Computed values

* 3C-SiC (space group F-43m), interstitial P: hybrid DFT (HSE06) (remark: the guest may have taken a host atom's site) P–C nearest-neighbour bond length for charge +5 1.75 Å, P–C nearest-neighbour bond length for charge +3 1.78 Å
* α-quartz silica (space group P3_221), Al(Si) defect, M_tot = 1 μ_B at q = 0, M_tot = 0 μ_B at q = -1: HISS mass-weighted displacement ΔQ between charge states 0 and -1 2.22 amu^½ Å, maximum atomic displacement between charge states 0 and -1 0.17 Å
* bare TiN(100), MoF6 adsorbed on a full inhibitor layer of aniline (bound by aniline → C6H6N* + ½ H2; 4.5 per nm²), 1.78 nm² cell: transition-state theory on rev-vdW-DF2//r2SCAN+rVV10 (remark: not checked against measurements; it binds more strongly between the inhibitors; the adsorbed precursor is ionized, so this holds only at about one per cell; with estimated vibrations) molecular desorption activation energy from the local Arrhenius slope at 400 °C 0.76 eV, log10 of the molecular desorption rate constant in s⁻¹ at 250 °C 8.0, log10 of the molecular desorption rate constant in s⁻¹ at 400 °C 9.7, log10 of the molecular desorption rate constant in s⁻¹ at 550 °C 10.7
* non-crystalline In–Ga–Zn oxide with [In]:[Ga]:[Zn] = 2:1:3, Zn atom (bonded to 4 O at 1.91 to 2.22 Å), defect-free quenched configuration #2: HSE06 on r2SCAN geometries (remark: such values missed their lab check; a learned potential made the glass) C_Q(⁶⁷Zn) 30.5 MHz
* single F-for-O substitution in an amorphous oxide with cation composition In:Ga:Zn = 2:1:2, site average, E_F at the conduction-band edge, referenced to ½F2 and ½O2: DD-PBE0 (remark: a learned potential made the glass; not checked against measurements; some sites trap no further electrons) defect formation energy E^f[X^q] for q = +1 -0.62 eV
* amorphous InGaZnO4 of low density (5.53 g/cm³), Ga atom (bonded to 4 O; 3.75 Å from the defect) at interstitial H (charge -1; as H on metal; nearest metals Zn at 1.8 Å, In at 1.9 Å, Ga at 2.6 Å, Zn at 2.7 Å and Ga at 3.4 Å): DFT (r2SCAN) (remark: not checked against measurements; a learned potential made the glass; usually not the lowest form at this charge; without the cell's charged background, about 0.2 eV higher per unit of positive charge; with the core hole its sign may differ) initial-state ΔBE(Ga 1s) vs. the Ga mean in the defect-free film -0.11 eV, Ga 1s binding energy shift without final-state effects, relative to the same atom in the absence of the defect 0.03 eV
* the aqueous cleavage of the Si-O bond of SiH(OSiH3)2-OSiH3 (a cluster model of hydrogen silsesquioxane) by HF with H3O⁺, 3 further explicit waters, etchant at 1 mol/L, its parts already together, associative path: r2SCAN-D4/SMD//B3LYP-D4 (remark: this method missed its lab check) largest free energy barrier at 25 °C measured from the reactants or any preceding minimum 74.7 kJ mol⁻¹, log10 of the Eyring rate constant per bond (s⁻¹) at 25 °C and 1 M preassociated etchant -0.3
* gaseous NbOBr2⁻, triplet, anion of: dibromooxoniobium: ωB97X-D3(BJ) harmonic wavenumber of normal mode 1 of 6 in order of increasing frequency 59 cm⁻¹, harmonic wavenumber of normal mode 2 of 6 in order of increasing frequency 99 cm⁻¹, harmonic wavenumber of normal mode 3 of 6 in order of increasing frequency 154 cm⁻¹, harmonic wavenumber of normal mode 4 of 6 in order of increasing frequency 209 cm⁻¹, harmonic wavenumber of normal mode 5 of 6 in order of increasing frequency 282 cm⁻¹, harmonic wavenumber of normal mode 6 of 6 in order of increasing frequency 992 cm⁻¹
* diamond-cubic germanium (space group Fd-3m), F(i) defect, in the lowest-energy configuration along its migration path: DFT (r2SCAN) (remark: this method missed its lab check) defect relaxation volume in charge state -1 at E_F = E_VBM 6.2 Å^3, relaxation volume in charge state -1 with the Fermi level at the conduction band minimum -1.2 Å^3
* organosilicate glass (SiCOH) with two methyl groups to three Si (modelled as Si27C18O45H54), one CO2 molecule, at one cell's bottleneck, centred 1.94 Å from the nearest atom of the undisturbed glass, closest contact O to H 2.41 Å, at the transition state: r2SCAN+rVV10 (remark: the glass is a bond-switching model; what the saddle joins is unconfirmed; the top is approximate, as no saddle converged) 7th largest harmonic wavenumber of the guest species with the host immobilized 70 cm⁻¹, 8th largest harmonic wavenumber of the guest species with the host immobilized 50 cm⁻¹
* surface reaction C2H5_ads → CH3_ads + CH2_ads over Ir(211): r2SCAN+rVV10//rev-vdW-DF2 (remark: the same calculation in rev-vdW-DF2 missed its lab check) activation barrier relative to the adsorbed reactant 1.03 eV
* fcc lithium: r2SCAN+SOC (remark: not checked against measurements) ρλ at constant λ 9.64 ×10⁻¹⁶ Ω m²
* clean CoSi2(111) with the surface stacking sequence Si/Co/Si, surface Si atom (bonded to 3 Co and 2 Si, and to O of the adsorbate; 0.1 Å below the adsorbate-free surface's top heavy atom) beside intact adsorbed OH, surface coverage 0.91 nm⁻²: PBEsol ΔSCF on r2SCAN+rVV10 geometries (remark: its lab check passed, but had no case like this) Fermi-referenced Si 2p3/2 XPS binding energy calibrated to a single measured peak 99.79 eV, binding energy offset of the silicon 2p3/2 photoemission peak from the substrate's own peak 0.21 eV
* Si(100)-(2×1), with one H on each dimer atom, Hf atom (in C3H9HfO3; bonded to 3 O, and to Si of the surface) of the adsorbed product of the step Si-H* + Hf(OMe)4 → Si-Hf(OMe)3* + MeOH, coverage 0.85 per nm²: r2SCAN ΔSCF on r2SCAN+rVV10 geometries (remark: not checked against measurements; the product may have lower forms; less sure for a transition metal in a compound) initial-state part of the Hf 4f7/2 shift (relative to Hf bonded to 4 O in gaseous Hf(OMe)4) 1.14 eV
* rhombohedral Al5Mo (space group R-3c), Al(i) defect: RPBE + transition-state theory with r2SCAN vibrations (remark: the same calculation in r2SCAN missed its lab check on diffusion in compounds) log10 of the defect diffusivity in the basal plane in cm²/s at 300 °C -4.1
* gas-phase dissociative ionization e⁻ + Hf(SiH3)(OMe)3 → Hf(OMe)3⁺ + SiH3 + 2 e⁻: r2SCAN-D4//ωB97X-D3(BJ) (remark: not checked against measurements) thermodynamic threshold energy at 0 K 8.72 eV
* thermal-mode ALD of WSi2, step 1 W(CH3)6, step 2 SiH2Cl2, on the Si-terminated tetragonal WSi2(112) growth surface, doses: 10 Pa for 2 s then 100 Pa for 10 s, with 5 s purges: a mean-field microkinetic model on rev-vdW-DF2 (worse than guessing on published processes) (remark: this model missed its lab check; growth from the precursor alone may be false; the model has no sink for the precursor's carbon, so any that stays limits growth; some by-products' volatility is assumed; saturation is unsure, as dense layers rebuild the surface; no growth of WSi2, with solid C favoured; that may be false, as this functional puts deposition too far uphill; the precursor alone deposits more if its residues can form a compound; not yet steady) net Si gain per ALD cycle at a substrate temperature of 300 °C 0.014 atoms/nm², net W gain per ALD cycle at a substrate temperature of 300 °C 0.071 atoms/nm²
* cyclo-C(CHC)CCCHCH_ads at the Ru(10-15) surface: rev-vdW-DF2 net Bader charge of the adsorbate -1.41 e, ΔΦ upon adsorption (1 adsorbate per 1.35 nm²) -0.35 eV, wavenumber of the stiffest harmonic adsorbate mode 3102 cm⁻¹
* amorphous In-Zn-O with In:Zn = 1:2, In atom (bonded to 6 O at 2.13 to 2.26 Å), defect-free quenched configuration #2: LAK on r2SCAN geometries (remark: such values missed their lab check, which had only other elements; a learned potential made the glass) ¹¹⁵In NMR quadrupolar coupling parameter C_Q 140 MHz
* hexagonal vanadium disilicide (space group P6_222), Si(i) defect: r2SCAN + transition-state theory with r2SCAN vibrations (remark: this method missed its lab check on diffusion in compounds) log10 of the defect diffusivity in the basal plane in cm²/s at 300 °C -9.1
* deprotonation of C2H6NO2⁺ to C2H5NO2 and H⁺ in aqueous solution, ligand, in any protonation state: acetohydroxamate: r2SCAN-D4/SMD//B3LYP-D4 with no outer waters and a literature proton hydration energy (remark: the same calculation in ωB97M-V/SMD missed its lab check; the method's mean absolute error on like measurements is 3.4 log units) acidity constant pK_a at 25 °C -5.4
* formation of 2 O* from surface-bound O2 on the (111) facet of Rh with CH2CHCH2 already adsorbed at an areal density of 2.0 nm⁻², cell cross-section 1.01 nm^2: RPBE//rev-vdW-DF2 (remark: not checked against measurements) ΔE of reaction with adsorbates at infinite separation -2.58 eV
* β-silicon nitride (space group P6_3/m), C(Si)-C(Si) associate, charge -2, Cs symmetry, atom: the other of the defect's two C, with 3 N and 1 C as neighbours: DFT (r2SCAN) (remark: further local modes may be missing) largest principal self-force constant with all other atoms frozen 43.3 eV/Å², middle eigenvalue of the on-site force-constant matrix with all other atoms held fixed 32.8 eV/Å², on-site force constant along the softest direction (all other atoms fixed) 27.3 eV/Å²
* CH3CCCCH2 + O → CH3CCCCH + OH reaction with all species adsorbed on Mo(110): r2SCAN+rVV10//rev-vdW-DF2 (remark: the same calculation in rev-vdW-DF2 missed its lab check) barrier height from the separately adsorbed reactants 1.20 eV
* the aqueous cleavage of the Zr-O bond of Zr(OH)3-OSi(OH)3 (a cluster model of a silicate of Zr) by H2O2 (keeping its O-O bond), 3 further explicit waters, etchant at 1 mol/L, a path on which the metal first binds the new group: ωB97M-V/SMD//B3LYP-D4 (remark: this method missed its lab check; the change with temperature is unreliable; the metal has fewer neighbors than in many solids, so may react far more easily than its film; the metal may hold too few waters; ωB97M-V's barriers on metals are below measured ones; forms with a further bridge, which can be much lower, were left out) largest free energy barrier at 80 °C measured from the reactants or any preceding minimum 46.2 kJ mol⁻¹, log10(k_Eyring/s⁻¹) per bond at 80 °C with 1 mol/L etchant 6.0
* bare NiAl(110), Si atom (bonded to 4 O, and to Ni of the surface) of intact adsorbed Si(OEt)4, coverage 1.08 per nm²: PBEsol ΔSCF on r2SCAN+rVV10 geometries (remark: its lab check passed, but had no case like this; partly dissociated, with a bond stretched by over 18%) Fermi-referenced Si 2p3/2 XPS binding energy calibrated to a single measured peak 101.64 eV
* the gas-phase dissociative electron attachment e⁻ + PdCp(NH2) → PdCp + NH2⁻: PBE0-D3(BJ)//ωB97X-D3(BJ) (remark: not checked against measurements; a structure keeps a stray imaginary mode) thermodynamic threshold energy at 0 K 1.70 eV
* Pca2_1 Hf0.5Zr0.5O2 (001) slab in vacuum (6 cation layers), polar axis c, Hf and Zr in alternate planes, 1×2 cell, with 2 × (OH⁻ added on the positive face and H⁺ added on the negative face), doped with 2 Y for Hf and 1 O vacancy per 53 Å² cell, dopants in the middle layers: r2SCAN on r2SCAN+rVV10 geometries (remark: not checked against measurements; the doped film is only metastable; includes a lasting rearrangement of the host; sensitive to the arrangement of H; its sign can depend on which middle layer the dopants took) Δ[E_vac(+P face) − E_vac(−P face)] on doping -0.74 eV
* rutile TiO2 with 2 Y for Ti and 1 O vacancy in 8 formula units, lowest arrangement found, (110) film at 0% biaxial strain, space group Imm2, the ideal rutile cell's axes a ≤ b: PBEsol on r2SCAN+rVV10 geometries (remark: not checked against measurements; for one orientation of the dopants) mean Born effective charge Z*_aa of Ti 5.16 e, avg. Ti Born effective charge (BEC, bb component) 5.16 e, site-averaged BEC of Ti along c 5.91 e, mean Born effective charge Z*_aa of Y 4.06 e, avg. Y Born effective charge (BEC, bb component) 4.06 e, site-averaged BEC of Y along c 4.74 e
* A15 Mo3Al (space group Pm-3n), averaged over orientations, single crystal with fully diffuse surfaces: r2SCAN+SOC + a Boltzmann size-effect model (remark: not checked against measurements; its bulk resistivity comes from a calculation that missed its lab check) resistivity of a 5 nm wide square wire at 295 K 49.6 μΩ·cm, resistivity of a 10 nm wide square wire at 295 K 35.1 μΩ·cm, resistivity of a 20 nm wide square wire at 295 K 28.0 μΩ·cm, resistivity of a 50 nm wide square wire at 295 K 24.0 μΩ·cm
* orthorhombic ordered Hf0.5Zr0.5O2 (space group Cmmm), Na(Hf) defect: DFT (r2SCAN) Na–O nearest-neighbour bond length for charge -1 2.12 Å, displacement of Na from the lattice site in charge state -1 0.28 Å, Na–O nearest-neighbour bond length for charge -2 2.20 Å, displacement of Na from the lattice site in charge state -2 0.06 Å
* wurtzite gallium nitride (space group P6_3mc), Pt(Ga) defect: r2SCAN with HSE06 band edges (remark: such peaks were too low in GaN) photoluminescence peak energy for radiative recombination of a conduction-band electron with the defect in charge state +1 1.57 eV